DFT results

At the ωB97M-V/SMD//B3LYP-D4 level, the aqueous cleavage of the Ge-H bond of GeH(GeH3)2-H (a cluster model of germanium) by water (helped by F⁻) (adduct-free direct pathway, 1 M etchant, 3 added explicit waters) (remark: this method missed its lab check) shows an electronic energy of the entrance-channel complex relative to the separated-reactant asymptote of -27.1 kJ/mol, an electronic energy of the transition state relative to the separated reactants (Ge-O forms, Ge-H breaks and H transfer) of 118.0 kJ/mol and an electronic energy of the post-reaction complex with respect to the separated reactants of -2.8 kJ/mol.
At the HSE level, a missing aluminum atom in theta-Al2O3 [C2/m] (charge +1, spin 1, on the Al site with 4 O at a mean 1.77 Å, about C1 symmetry, nucleus: Al with 6 O at 1.84 to 2.00 Å, 1.89 Å from the atom with the most spin, mean of 2 alike) (remark: the state is in doubt; the isotropic part lacks core polarization) shows an isotropic ²⁷Al HFCC of -12.1 MHz and a b(²⁷Al) = (A∥ − A_iso)/2 of 0.59 MHz.
According to r2SCAN+rVV10//rev-vdW-DF2, Al(C2H5)3F* → Al(C2H5)3* + F* on Al/Rh-terminated RhAl(110) (remark: this method puts whole depositions too far uphill; a bond is so stretched that an adsorbate may be little more than its pieces) has a ΔrE for separately adsorbed species of 0.75 eV.
At the r²SCAN level, slip by 1/6[11-2] on (111) in Pb [Fm-3m] shows a Burgers vector magnitude of the slip of 2.039 Å.
According to r2SCAN+rVV10 on rescaled r2SCAN geometries, O trapped at a vacancy of W in WC [P-6m2] (O next to 5 W and 1 C, host C displaced off the lattice sites, including the vacancy's formation, O taken from O2 gas, removed W referred to the pure element) (remark: not checked against measurements) has an E_sol (no ZPE) of 4.20 eV and a ZPE-corrected solution energy (ZPE from r2SCAN) of 4.23 eV.
According to r2SCAN+rVV10, the reaction SiHCl3(g) → SiCl3* + H* (dissociative adsorption) at two neighbouring atoms of a step's edge (bare Si and bare Si) on otherwise H-covered 4H-SiC(000-1) with bilayer steps (2.62 nm² cell) has a length of the newly formed Si-Si bond in the product of 2.46 Å and a length of the newly formed H-Si bond in the product of 1.48 Å.
At the r²SCAN level, the carbon-nitrogen pair (C_Si–N_Si) in Si (charge 0, C3v symmetry, local vibrational mode: the highest of 2, 2-fold degenerate) shows a harm. freq. of 733 cm-1, a harmonic wavenumber for a supercell of 64 lattice sites with single-k-point sampling of 731 cm-1 and an ω_harm (¹²C → ¹³C at the defect's C) of 710 cm-1.
At the r2SCAN + Boltzmann transport with a constant mean free path level, hexagonal ReB2 (r²SCAN geometry) (remark: this method missed its lab check; the mean Hall coefficient's sign depends on the scattering that is assumed; so anisotropic that a polycrystal's value can lie far from the mean) shows an ordinary RH at 295 K (H ∥ a, low-field limit, negative if electron-like) of 1.74 ×10⁻¹⁰ m³/C, a normal Hall coefficient at 295 K in a weak magnetic field parallel to c (negative for n-type conduction) of -2.00 ×10⁻¹⁰ m³/C and an ordinary RH at 295 K (low-field limit, directional average, negative if electron-like) of 0.492 ×10⁻¹⁰ m³/C.
At the PBEsol + a Boltzmann size-effect model level, gamma2′-AuCd (single-crystalline, specularity parameter p = 0, average over crystal orientations) (remark: not checked against measurements; its bulk resistivity comes from a calculation that missed its lab check) shows a 295 K resistivity of a 5 nm-thick film of 14.3 μΩ-cm, a 295 K resistivity of a 10 nm-thick film of 10.3 μΩ-cm, a 295 K resistivity of a 20 nm-thick film of 8.18 μΩ-cm and a 295 K resistivity of a 50 nm-thick film of 6.83 μΩ-cm.
At the r2SCAN ΔSCF on r2SCAN+rVV10 geometries level, a C atom (in C8H12HfNO2; bonded to H, 2 C and Hf; one of 5 alike) of the adsorbed product of the step O-Hf(C5H5)(NMe2)2* + HCOOH → O-Hf(C5H5)(NMe2)(O2CH)* + HNMe2 (earlier: HfCp(NMe2)3 binds at O-H and loses NMe2 as HNMe2) on α-cristobalite SiO2(101) surface with 4.9 single silanol groups per nm² (adsorbed at a surface density of 0.61 × 10¹⁴ per cm²) (remark: its lab check passed, but had no case like this; the product may have lower forms) shows a C 1s BE (vs. E_vac of the adsorbate-free surface, one-point calibration to experiment) of 290.30 eV.
According to rev-vdW-DF2//r2SCAN+rVV10, the reaction Hf(NMe2)4 → Hf(NMe2)3* + NMe2* (Hf(NMe2)4 = tetrakis(dimethylamido)hafnium) at a full inhibitor layer of benzotriazole (bound by benzotriazole → C6H5N3*; 2.0 per nm²) on clean W(110) surface (lateral cell area: 1.48 nm²) (remark: not checked against measurements) has an ETS relative to the separated reactants of 0.96 eV, an energy barrier with respect to the adsorbed state of 1.90 eV, a ΔE‡ shift of the TS level by the inhibitor (inhibited − uninhibited, best site on each) of 3.96 eV and a reaction energy with the products still adsorbed, referenced to the separated reactants of -1.11 eV.
At the LDA level, wurtzite AlN doped with 33.3% Ga on the cation sites (zero stress, single Al32Ga16N48 SQS, monodomain state) (remark: the same calculation in r2SCAN+rVV10 missed its lab check) shows a piezoelectric tensor component d33 of 4.4 pm/V, a piezoelectric tensor component d31 of -2.0 pm/V, a piezoelectric tensor component d15 of -3.5 pm/V and a d33,f with in-plane substrate clamping, along c of 3.27 pm/V.